Computed values

## cubic Y2O3 [Ia-3], Ca on Y's site next to F on O's site, charge +1, spin 1/2, on the Y site with 6 O at a mean 2.28 Å, about C1 symmetry, nucleus: Ca with 5 O at 2.28 to 2.48 Å and 1 F at 2.43 Å, part of the defect, 2.48 Å from the atom with the most spin
r2SCAN on HSE06 geometries results
remark: the isotropic part lacks core polarization
⁴³Ca Fermi contact coupling: 1.58 MHz
anisotropic ⁴³Ca hyperfine constant b (A∥ = a + 2b): -0.40 MHz

## wurtzite AlN [P63mc], Ca on Al's site next to interstitial H, charge -1, spin 1/2, about Cs symmetry, nucleus: Ca with 4 N at 2.19 to 2.24 Å and 1 H at 2.27 Å, part of the defect, 2.27 Å from the atom with the most spin
DD-PBE0 on HSE06 geometries results
remark: this charge is never the stable one; the isotropic part lacks core polarization
⁴³Ca Fermi contact coupling: 3.05 MHz
anisotropic ⁴³Ca hyperfine constant b (A∥ = a + 2b): 0.04 MHz

## alpha-gallium nitride, (Si_Ga–Ca_Ga) defect complex, charge +1, spin 1/2, about C1 symmetry, nucleus: Ca with 4 N at 2.20 to 2.26 Å, part of the defect, 2.26 Å from the atom with the most spin
r2SCAN on HSE06 geometries results
remark: the isotropic part lacks core polarization
⁴³Ca Fermi contact coupling: -6.01 MHz
anisotropic ⁴³Ca hyperfine constant b (A∥ = a + 2b): -6.21 MHz